First-principles data

β-gallium sesquioxide, substitutional osmium impurity at the gallium site, charge +2, spin 3/2, on the Ga site with 6 O at a mean 2.00 Å, about Cs symmetry, nucleus: Ga with 4 O at 1.81 to 1.93 Å, 3.47 Å from the atom with the most spin, mean of 2 alike / DD-PBE0 on HSE06 geometries / nuclear quadrupole coupling constant (NQCC) of gallium-69: 29.8 MHz / site spin magnetisation (Voronoi-cell integration): 0.003 electrons
hexagonal gallium mononitride, pair made of a substitutional phosphorus impurity at the nitrogen site and a substitutional manganese impurity at the gallium site, charge +2, spin 1, about C3v symmetry, nucleus: Ga with 4 N at 1.93 to 1.95 Å, 5.77 Å from the atom with the most spin, mean of 6 alike / DD-PBE0 on HSE06 geometries / nuclear quadrupole coupling constant (NQCC) of gallium-69: -5.96 MHz / site spin magnetisation (Voronoi-cell integration): 0.001 electrons